Within r2SCAN+rVV10, Be2Zn5S7 [R3m] is found to have a hole eff. mass (directional harmonic avg.) of 0.557 m₀.